compound; symmetry; system; functional; remark; result
a single Y adatom on Al(100); -; -; r2SCAN+rVV10; -; "distance to the nearest Al atom (at the easiest hop's saddle) 2.75 Å; height above the clean surface's outermost atom (at the easiest hop's saddle) 1.92 Å; magnitude of its Hirshfeld spin moment (at the easiest hop's saddle) 0.00 μB"
N-decorated V_O near the interface between Al2O3 and In0.5Ga0.5As(110); -; in amorphous Al2O3, 0.3 Å from interface 1, where Al2O3 meets the top (110) surface of In0.5Ga0.5As; HISS; "one site in one model; includes a wider rearrangement of the stack; the carrier is trapped on other atoms nearby; not checked against measurements"; "binding energy (positive if bound) relative to a free N atom (charge +1 before and after) 5.29 eV; binding energy (positive if bound) relative to a free N atom (Fermi level at the VBM of In0.5Ga0.5As) 5.44 eV"
Si; -; Si–Au defect pair (Si_i–Au_Si), total magnetic moment 0 μB for q = +1 and 1 μB for q = 0; r2SCAN; "it has rearranged away from the named sites; one charge is never the lowest (negative U)"; "mass-weighted displacement ΔQ between the charge states (+1/0) 16.41 amu^½ Å; largest displacement of an atom between the charge states (+1/0) 1.14 Å"
clean gold (111) surface; -; ordered monolayer of the sulfonic acid C4H10O3S (R-SO3H → RSO3* + ½ H2, R = butyl), 1-molecule cell, 3.43 molecules/nm²; rev-vdW-DF2; "not checked against measurements; without the herringbone reconstruction"; "reaction energy per molecule (from the uncoated surface and the gas, negative if favourable) -0.30 eV; reaction energy per area (from the uncoated surface and the gas, negative if favourable) -1.0 eV/nm²; work function of the uncoated surface 5.46 eV"
free-standing GeO2 in the rutile structure (P42/mnm, (110) slab, thickness = 4 cation layers); -; p(2×1), both faces with 1 O replaced by 2 F apiece, per 36 Å² cell; one-shot HSE06 on r2SCAN+rVV10 orbitals and geometries; "this method missed its lab check; the k-mesh can miss a band edge"; ionisation energy (from the bulk band edge, mean of both faces) 10.02 eV
defect complex of an oxygen vacancy and an added hydrogen atom near the a-ZrO2/a-SiO2 heterointerface; -; distance from interface 1 into the amorphous ZrO2: 0.3 Å; TASK; "one site in one model; a metastable level in HSE06; the glass itself may hold the carrier; the same calculation in HSE06 missed its lab check"; transition level above valence band of amorphous ZrO2 (+1/0) 4.35 eV
a-SiBCN containing 8 at.% H (Si28B24N54C8H10 cell); -; reaction B-C + CH3OH → B-OCH3 + H-C of one molecule with one B-C bond, bond with min. ETS among those tested; r2SCAN+rVV10; "barely checked against measurements; the glass is a bond-switching model; this glass's gap and easiest reactions may be those of defects; probably about 0.2 eV too low, to judge by coupled cluster on molecules; the molecule may have easier ways to react"; activation barrier (from the molecule's lowest state beside the bond) 1.56 eV
(2×2)-O_fcc/Ir(111) at θ_O = 0.25; -; "C atom (bonded to 2 H, N and C; C-N 1.47 Å, C-C 1.52 Å) of intact adsorbed SiH3(NEt2), surface coverage 0.98 nm⁻²"; RPBE ΔSCF on r2SCAN+rVV10 geometries; "its lab check passed, but had no case like this; at best metastable, as a reacted form is lower"; core-level C 1s binding energy (from the Fermi level, calibrated to one measured line) 285.69 eV
a Si vacancy near the interface of SiO2 on relaxed Si0.25Ge0.75(001); -; 0.2 Å into the amorphous SiO2 from interface 1, at a site bonded to 2 O + 2 Si; HSE06; "one site in one model; a metastable level; the defect moves or rebonds away from this site; includes a wider rearrangement of the stack; not converged with the cell's size; this method missed its lab check"; "vertical level above valence band of Si0.25Ge0.75 (charge -1 to -2) 0.82 eV; relaxation energy after the vertical transition (charge -1 to -2) 0.26 eV; vertical level above valence band of Si0.25Ge0.75 (charge -2 to -1) 0.37 eV; relaxation energy after the vertical transition (charge -2 to -1) 0.18 eV; mass-weighted displacement ΔQ between the charge states (-1/-2) 3.0 amu^½ Å"
Al-Sc compound Al3Sc; Pm-3m, no. 221; Nb randomly substituted for Sc, 23% of Sc sites, equivalent to 5.8 per 100 total lattice sites; PBEsol; -; "density 3.43 g/cm³; volume change from the perfect crystal with as many sites (uncertain by 0.5 points or more) -2.2 %"
the aqueous equilibrium [Bi(SO4)(H2O)6]⁺ ⇌ [Bi(SO4)(OH)(H2O)5] + H⁺; -; ligand, in any protonation state: sulfate; r2SCAN-D4/SMD//B3LYP-D4 with no outer waters and a literature proton hydration energy; "the same calculation in ωB97M-V/SMD missed its lab check; the method's mean absolute error on like measurements is 4.0 log units"; pKa at 25 °C 1.8
pristine monoclinic WO3(001); -; ligand transfer O* + CCl4 → O-CCl3* + Cl*, which hands Cl to a top W atom (originally bonded to 5 O), periodic surface cell, 1.08 nm² in area; r2SCAN+rVV10; the saddle may be that of another motion; "zero-point correction to the activation barrier (from the adsorbed state) 0.00 eV; zero-point correction to the transition-state energy (relative to the separated reactants) 0.02 eV"